Calculated properties

amorphous InGaZnO4 quenched at 270 K/ps, O atom (bonded to 2 In, 1 Ga and 1 Zn; to 1 In, 1 Ga and 1 Zn without the defect; 3.80 Å from the defect) at interstitial H (charge -1; as H on metal; nearest metals Zn at 1.6 Å, Zn at 1.8 Å, In at 2.7 Å, Zn at 3.2 Å and Zn at 3.6 Å) by DFT (r2SCAN) (remark: not checked against measurements; a learned potential made the glass; the structure isn't a minimum in HSE06; usually not the lowest form at this charge; without the cell's charged background, about 0.2 eV higher per unit of positive charge; with the core hole its sign may differ) -> O 1s binding energy shift in the initial-state approximation, relative to the O mean in the pristine film 0.07 eV, defect-induced initial-state shift in the O 1s binding energy of the same atom -0.04 eV